First-principles data

formula; system; method; remark; C_Q(¹⁷O) [MHz]; quadrupolar asymmetry parameter ηQ
amorphous InGaZnO4 (cooled at 270 K/ps); "O atom (bonded to 3 In; 3.35 Å from the defect) at interstitial H (charge -1; as a hydroxyl; nearest metals Ga at 2.3 Å, Ga at 2.8 Å, In at 3.3 Å, In at 3.3 Å and In at 3.6 Å)"; r2SCAN meta-GGA; "such values missed their lab check; a learned potential made the glass; metals trap two of the electrons, and in HSE06 such forms are almost never as stable as charge +1"; 4.54; 0.53